β-silicon nitride (P63/m, no. 176), antimony at the silicon position, M_tot = 1 μ_B at q = 0, M_tot = 0 μ_B at q = -1, metastable state at q = 0 by DD-r2SCAN (remark: it has rearranged away from the named sites; one charge is never the lowest (negative U)) -> ΔQ in the one-dimensional configuration coordinate diagram (0/-1) 1.11 amu^½ Å, largest atom displacement on changing charge state, 0/-1 0.11 Å
monoclinic HfO2 (P21/c), interstitial Co, net spin 1 μB at charge -2 and 0 μB at charge -3 by hybrid DFT (HSE06) (remark: one charge is never the lowest (negative U); may be a broken-symmetry spin state) -> ΔQ in the one-dimensional configuration coordinate diagram (-2/-3) 2.95 amu^½ Å, largest atom displacement on changing charge state, -2/-3 0.16 Å
alpha-quartz silica (P3221, no. 154), osmium at the silicon position, total magnetic moment 1 μB for q = +1 and 0 μB for q = 0 by DD-r2SCAN (remark: the spin is unsure) -> ΔQ in the one-dimensional configuration coordinate diagram (+1/0) 3.43 amu^½ Å, largest atom displacement on changing charge state, +1/0 0.27 Å
3C-SiC (F-43m), vacancy of Si, net spin 0 μB at charge 0 and 1 μB at charge -1, in a metastable form at charge -1 by DD-r2SCAN (remark: the spin is unsure; may be a broken-symmetry spin state) -> ΔQ in the one-dimensional configuration coordinate diagram (0/-1) 0.71 amu^½ Å, largest atom displacement on changing charge state, 0/-1 0.06 Å
diamond cubic Si (Fd-3m), Pt on Si's site next to interstitial Na, net spin 1 μB at charge 0 and 0 μB at charge -1 by DFT (r2SCAN) (remark: the spin is unsure) -> ΔQ in the one-dimensional configuration coordinate diagram (0/-1) 1.69 amu^½ Å, largest atom displacement on changing charge state, 0/-1 0.10 Å
α-Al2O3 (R-3c), vacancy of Al, net spin 2 μB at charge +1 and 3 μB at charge 0, in a metastable form at charge 0 by DFT (r2SCAN) (remark: the spin is unsure; one charge would lose its carrier to a band) -> ΔQ in the one-dimensional configuration coordinate diagram (+1/0) 4.73 amu^½ Å, largest atom displacement on changing charge state, +1/0 0.90 Å